Compound  Symmetry  System  Functional  Remark  Electron band mass [m_0]  measured
BaSrTi2O6  #99  +3% biaxial strain parallel to (001), zero out-of-plane strain  optB88-vdW  -  0.66  -
CrI2  #4  (010) plane strained biaxially by +3%  r²SCAN+D3(BJ)  doubtful  1.29  -
SnZr2S6  -  sheet  GGA-PBE  -  0.38  -
Ge3Si3N8  #146  -3.6% strain applied along the [0001] axis  PBE+D3  -  0.40  -
InGaSe2  P-6m2  +1.6% biaxial strain in the (0001) plane  r²SCAN+D3(BJ)  -  0.12  -
Li2TaNbO6  #146  +1% strain applied along the [0001] axis  GGA-PBEsol  -  1.21  -
LaYSc2O6  #123  -  GGA-PBEsol  -  0.58  -
InHF2  #123  (001) plane strained biaxially by -1.6%  GGA-PBE  -  0.30  -
Zn4S3Se  #6  -0.75% strain applied along the [001] axis  mBJ  -  0.25  -
HfZrO4  #7  +0.8% strain applied along the [010] axis  GGA-PBEsol  doubtful  1.88  -
MgCdAlGa3O8  #160  -  GGA-PBEsol  -  0.26  -
K2HF  #123  +3% biaxial strain parallel to (110), zero out-of-plane strain  r²SCAN  -  0.74  -
Y6ScInN8  #10  (001) plane strained biaxially by -0.5%  GGA-PBE  -  0.24  -
Pb3HfZr2O9  #65  -  GGA-PBEsol  doubtful  0.29  -
InGaAl4As6  C222  -1.2% biaxial strain in the (001) plane  GGA-PBEsol  -  0.09  -
Zr2SnPtS8  C2/m  -  GGA-PBE  -  0.45  -
In3Ga2Al3P8  #8  +1.5% biaxial strain parallel to (001), zero out-of-plane strain  r²SCAN  doubtful  0.15  -
YAuTi2O6  #31  -  GGA-PBEsol  -  2.11  -
La2YCu3O6  #12  -  PBE+U  -  0.76  -
CuCl  F-43m  on the lattice of CuBr  GGA-PBE  doubtful: the gap is so narrow that the bands may be inverted  0.19  unstrained CuCl (F-43m): electron mass 0.41 m_e
Al5B2P7  #44  (001) plane strained biaxially by +3%  GGA-PBE  -  0.38  -
Ba2CaTi3O9  #164  cell parameters taken from Ba2SrTi3O9  GGA-PBEsol  -  0.56  -
Al2PAs  #160  -  SCAN  -  0.32  -
ScGa2AlN4  #6  -1% strain applied along the [010] axis  GGA-PBE  -  0.27  -
ZrNBr  Pmmn  +1.6% biaxial strain in the (001) plane, other dimensions held  PBE+D3(BJ)  doubtful  0.44  -
rock salt RbCl  -  -  AM05  -  0.44  electron mass 1 m_e (polaron mass, low magnetic field, approximate, cyclotron resonance)
InAlSeTe  P3m1  -0.8% biaxial strain in the (0001) plane  DFT-LDA  -  0.12  -
InGaO3  Cm  +1.2% biaxial strain in the (001) plane  GGA-PBEsol  -  0.18  -
GaAlN2  #156  (0001) plane strained biaxially by +1.5%  GGA-PBE  -  0.25  -
ScInYGaN4  #10  -0.8% strain applied along the [100] axis  GLLB-SC  -  0.12  -
SnO  #31  (010) plane strained biaxially by -1%  LAK  -  0.34  -
WGePbO6  P2  -  GGA-PBE  -  1.44  -